Crystal; Symmetry; System; Theory; Remark; Result
a-InGaZnO₄ model prepared by cooling at 3 K/ps; -; O atom (neighbours Ga at 1.89 Å (which has 5 O), Zn at 2.11 Å (5 O), In at 2.13 Å (6 O), In at 2.25 Å (6 O)), pristine structure from quench run 8; r2SCAN ΔSCF; "not checked against measurements; a learned potential made the glass"; O 1s core-level binding energy shift relative to the O average in the defect-free film 0.20 eV
gaseous TiF2(OH)2; -; name: difluorodihydroxotitanium; r2SCAN-D4//ωB97X-D3(BJ); not checked against measurements; "vertical ionization energy 11.90 eV; adiabatic ionisation energy 11.26 eV; vertical electron affinity EA_v 0.11 eV; adiabatic electron affinity (AEA) 0.54 eV; VDE of the anion 1.35 eV"
TS of the ligand exchange IrH(CO)₄(g) + Al(CH₃)₃(g) → Ir(CH₃)(CO)₄(g) + AlH(CH₃)₂(g); -; reaction path with spin multiplicity 1; ωB97X-D3(BJ); -; "imaginary frequency ν‡ (absolute value) 275 cm^-1; Hirshfeld fragment charge (first reactant) 0.38 e"
bare Pnma-NiSi(010) (b < a, c); -; "HfCl4 adsorbed on a full inhibitor layer of aniline (bound by aniline → C6H6N* + H*; 2.7 per nm²), in-plane cell area 1.13 nm²"; transition-state theory on r2SCAN+rVV10; "not checked against measurements; the slab has a lower form; with estimated vibrations"; "Arrhenius activation energy for molecular desorption (250 °C) 1.17 eV; log10 A (s⁻¹), molecular desorption, 250 °C 18.0; log10 of the molecular desorption rate constant in s⁻¹ at 150 °C 4.1; log10 of the molecular desorption rate constant in s⁻¹ at 250 °C 6.7; log10 of the molecular desorption rate constant in s⁻¹ at 350 °C 8.5"
amorphous In-Ga-Zn oxide (In:Ga:Zn = 1:1:4); -; "Zn atom (bonded to 4 O; 3.89 Å from the defect) (the lower in coupling of 2 such) at an O vacancy holding one H (charge -1; as H on metal; the missing O was bonded to 1 In and 3 Zn; nearest metals Ga at 1.5 Å, In at 1.8 Å, Zn at 2.5 Å, Zn at 2.6 Å and Zn at 3.3 Å)"; HSE06 on r2SCAN geometries; "such values missed their lab check; a learned potential made the glass; metals trap two of the electrons, and in HSE06 such forms are almost never as stable as charge +1"; ⁶⁷Zn quadrupolar coupling constant C_Q -23.6 MHz
oxygen vacancy (V_O) in the vicinity of the SiO₂/Si(111) interface; -; site in the amorphous SiO₂ film, 5.1 Å off interface 2, CN = 2 (Si); HISS; "one site in one model; shallow levels aren't counted"; most stable charge state over the full Si bandgap 0.00 e
LaNiIn4; Cmcm; r2SCAN structure, axes a < c < b; DFT-PBEsol; -; ballistic conductance per unit area across the (111) plane 0.429 ×10¹⁵ S/m²
(010) 180° domain wall in orthorhombic Pca21 HfO₂; -; tetragonal distortion pattern preserved, polar layers aligned, strain perpendicular to the polar axis of -3% along a and 0% along b; r2SCAN+rVV10; not checked against measurements; "γDW 453.6 mJ/m²; barrier for the whole wall to move one step, with oxygen staying in its cation tetrahedron 41.4 mJ/m²; lattice depinning field of a rigid domain wall at 0 K for the path keeping oxygen in its cation tetrahedron 3.7 MV/cm; polarization change across the domain wall, O staying in its cation tetrahedron 116.4 μC cm⁻²; lattice expansion perpendicular to the wall plane 5 pm"
O at the Σ5 (210)[001] symmetric tilt grain boundary in fcc Ir; -; one solute atom per 0.83 nm²; RPBE; "only its sign in r2SCAN was checked against measurements; a lower, rearranged form isn't counted; the fracture surfaces are metastable"; Rice-Wang change in work of separation per solute atom, solute at its most stable site on either fracture surface (negative if embrittling) -2.85 eV
bare NiAl(110); -; "surface Ni atom (bonded to 6 Al and 4 Ni, and to C of the adsorbate; 0.1 Å below the adsorbate-free surface's top heavy atom) beside intact adsorbed CF3COOH, coverage 1.08 per nm²"; r2SCAN+rVV10; -; "length of the shortest nickel–aluminum bond 2.40 angstrom; longest Ni–Al bond length 2.70 angstrom; shortest Ni–Ni bond length 2.74 angstrom; Ni-Ni bond length (max) 3.02 angstrom; interatomic distance of the Ni-C bond (substrate to adsorbate) 1.96 angstrom"
ScAl7N8; Cm; Mg on Sc's site, an ordered alloy; DD-RSH-CAM; "a lower state may be missing; this method missed its lab check on levels"; 300 K emission peak width (FWHM) for capture of a CBM electron by the 0 charge state 0.64 eV
HCOOH on Ru(0001) in the presence of preadsorbed EtCp (1.3 ligands/nm²); -; slab cell with a surface area of 1.59 nm²; r2SCAN+rVV10//rev-vdW-DF2; "the same calculation in rev-vdW-DF2 missed its lab check on clean surfaces; the clean surface's cell may differ in width"; weakening of adsorption relative to the clean surface (positive if weaker) 0.10 eV
reaction Mo((CH3)3CN)2(N(CH3)2)2* → Mo(CH3C(CH2)(CH3)N)((CH3)3CN)(N(CH3)2)2* + H* on Mo(321); -; -; harmonic transition-state theory on RPBE//rev-vdW-DF2; -; "200 °C forward rate constant, log10(k/s⁻¹) 7.9; 300 °C forward rate constant, log10(k/s⁻¹) 8.7; 400 °C forward rate constant, log10(k/s⁻¹) 9.4; log10 of the reverse rate constant in s⁻¹ at 300 °C, per site at unit coverages 2.8; log10 γ at 300 °C, γ = reaction probability per gas-surface collision -7.5"
Si(100)-(2×1) with coadsorbed NH₂ and H (one pair per dimer, all NH₂ along one edge of the dimer row); -; gain peak (mostly the scissor of NH2 bonded to Si) in the infrared difference spectrum (after less before, reacting groups only, field normal to the surface, 20 cm-1 line width) of the step N-H* + MoO2Cl2 → N-MoO2Cl* + HCl, 1.2 nm² per periodic cell; r2SCAN+rVV10; the product may have lower forms; harmonic normal-mode frequency 1547 cm^-1
wurtzite-structure AlN with 33.3% of its cation sites occupied by Gd; -; (0001) film, εxx = εyy = -3%, single SQS cell (Al₃₂Gd₁₆N₄₈); r2SCAN+rVV10; not checked against measurements; "unit-cell parameter a 3.249 angstrom; unit-cell parameter c 5.391 angstrom"
amorphous SiO₂ with 4.1 OH per 100 Å² of surface; -; "Hf(NO3)4 adsorbed on a full inhibitor layer of bis(dimethylamino)dimethylsilane (bound by SiMe2(NMe2)2 + H* → SiC4H12N* + C2H7N; 2.1 per nm²), less one molecule per cell,, in-plane cell area 1.45 nm²"; transition-state theory on HSE06-D3(BJ)//r2SCAN+rVV10; "not checked against measurements; one patch of a glass that a learned potential made; the reference layer relaxed to a lower form; the slab has a lower form; with estimated vibrations"; "Arrhenius activation energy for molecular desorption (250 °C) 0.70 eV; log10 of the molecular desorption rate constant in s⁻¹ at 150 °C 9.3; log10 of the molecular desorption rate constant in s⁻¹ at 250 °C 10.9; log10 of the molecular desorption rate constant in s⁻¹ at 350 °C 12.0"
non-crystalline In-Ga oxide of metal composition In:Ga = 1:5; -; "O atom (neighbours Ga at 1.83 Å (which has 4 O), Ga at 1.90 Å (5 O), Ga at 1.98 Å (6 O); 2.98 Å from the defect) at an O vacancy holding two H (charge +1; as H2; the missing O was bonded to 3 Ga; nearest metals Ga at 2.2 Å, Ga at 2.2 Å, Ga at 2.5 Å, In at 3.5 Å and Ga at 3.7 Å)"; HSE06 on r2SCAN geometries; "a learned potential made the glass; it may ionize in a larger cell; this form is never the stable one in HSE06"; "integrated s spin density within the atom's PAW sphere 0.006 electrons; p component of the local spin magnetization in the PAW sphere 0.028 electrons"
Ir_3 cluster on monolayer WSe₂; -; lowest-energy isomer identified, without surface reaction; rev-vdW-DF2; "the same calculation in r2SCAN+rVV10 missed its lab check; rests on an intact structure that is metastable against reacting with the surface"; energy to remove one atom from the cluster as an isolated adatom 2.50 eV
gaseous NiCp; -; name: (cyclopentadienyl)nickel; PBE0-D3(BJ)//ωB97X-D3(BJ); -; "vertical ionization energy 6.71 eV; adiabatic ionisation energy 6.77 eV"
an interstitial O2 molecule in amorphous In-Ga oxide (In:Ga = 1:2); -; mean over sites beside voids; DD-PBE0; "a learned potential made the glass; not checked against measurements, and a related check on crystals missed"; effective U of the defect 0.32 eV
hydroxylated wurtzite ZnO(0001), with 5.6 bridging OH per nm²; -; band of the antisymmetric Mo-O stretch of O bonded to Mo and Zn (one mode per cell) at the reacting site after the step O-H* + MoO2Cl2 → O-MoO2Cl* + HCl, 1.1 nm² cell; DFT-PBEsol; "not checked against measurements; the slab has an unscreened polarization field; the product may have lower forms"; per-cell infrared absorption intensity for light polarized normal to the surface 0.9 km/mol
*COOH → *CO₂ + *H over Pt(111); -; -; r2SCAN+rVV10//rev-vdW-DF2; not checked against measurements; reaction energy E_rxn, non-interacting separate adsorbates 0.09 eV
the gas-phase dissociation ZrF2(NMe2) → ZrF2 + NMe2; -; -; CCSD(T)//ωB97X-D3(BJ); "not checked against measurements; a ground state's spin is unsure"; energy required to break the bond at T = 0 K 4.26 eV
MgO; -; C substituting for O, charge +1, spin 3/2, about Oh symmetry, nucleus: Mg with 5 O at 1.98 to 2.10 Å and 1 C at 2.25 Å, 2.25 Å from the atom with the most spin, mean of 6 alike; DD-PBE0 on HSE06 geometries; the isotropic part lacks core polarization; "²⁵Mg isotropic hyperfine coupling constant -1.06 MHz; dipolar hyperfine constant b(²⁵Mg) with A∥ = a + 2b -0.79 MHz"
the gas-phase reaction YCl3(NMe3) → YCl3 + NMe3; -; -; a collision-limit estimate on r2SCAN-D4//PBE0-D3(BJ); not checked against measurements; "log10 of the upper limit to the high-pressure-limit rate constant (s⁻¹) at 200 °C 0.5; log10 of the upper limit to the high-pressure-limit rate constant (s⁻¹) at 300 °C 3.6; log10 of the upper limit to the high-pressure-limit rate constant (s⁻¹) at 400 °C 5.8"
C; Fd-3m; Si on C's site, neutral; DFT-r2SCAN; -; "Si–C distance to the 4 nearest C neighbors 1.72 angstrom; Si–C bond-stretching force constant (4 nearest C neighbours) 28.8 eV/Å²"
the gas-phase dissociative electron attachment e⁻ + IrI → Ir + I⁻; -; -; r2SCAN-D4//ωB97X-D3(BJ); not checked against measurements; thermodynamic threshold (T = 0 K) -0.25 eV
interstitial H near the interfaces of the HfO₂/SiO₂ stack on Si(110); -; 5.2 Å into the amorphous HfO2 from interface 3, the second interface of SiO2 with HfO2, bonded to 1 O at charge +1, bonded to 2 Hf at charge -1; HISS; "one site in one model; its depth differs with its charge; the same calculation in HSE06 missed its lab check"; Et − Ev (+1/-1), Si 0.79 eV
pristine tungsten (100) surface; -; one impact of a neutral 15 eV He atom, normal impact, aim point at in-plane distances of 1.46 and 1.59 Å from two outermost-layer W atoms, sample at 0 K, depths referenced to the topmost host atom, negative outward; r2SCAN molecular dynamics; one trajectory, not a mean; "kinetic energy of the impinging particle at a simulation time of 0.5 fs 14.94 eV; kinetic energy of the impinging particle at a simulation time of 2.9 fs 14.78 eV; kinetic energy of the impinging particle at a simulation time of 5.4 fs 14.38 eV; kinetic energy of the impinging particle at a simulation time of 7.9 fs 13.37 eV; kinetic energy of the impinging particle at a simulation time of 10.5 fs 10.73 eV; kinetic energy of the impinging particle at a simulation time of 13.6 fs 7.94 eV"
gas-phase abstraction Ru(C2H5)Cp(CO)2 + CH3 → Ru(CH3CH)Cp(CO)2 + CH4; -; -; ωB97M-V//ωB97X-D3(BJ); -; "Eckart transmission coefficient for the highest-energy transition state at 100 °C 6.5; Eckart transmission coefficient for the highest-energy transition state at 200 °C 3; Eckart transmission coefficient for the highest-energy transition state at 300 °C 2.1; Eckart transmission coefficient for the highest-energy transition state at 400 °C 1.7"
gaseous SiH3(dmae)⁺; -; doublet, rearranged, cation of: (2-dimethylaminoethoxy)silane; ωB97X-D3(BJ); -; ZPVE 4.808 eV
β-Si₃N₄(0001) (Cl: 6.0 nm⁻², NH: 6.0 nm⁻²); -; etch step (*N)2(*NH)SiCl + HF(g) + HF(g) → (*N)2(*NH)SiF + HCl(g) + HF(g) (HF replacing Cl, with a second HF as the proton's relay), A_cell = 1.50 nm²; transition-state theory on r2SCAN+rVV10; this method missed its lab check on barriers; "log10 of the rate constant in s⁻¹ for reaction from the adsorbed state at 25 °C -15.1; log10 of the rate constant in s⁻¹ for reaction from the adsorbed state at 250 °C -4.3; log10 of the rate constant in s⁻¹ for reaction from the adsorbed state at 600 °C 1.4"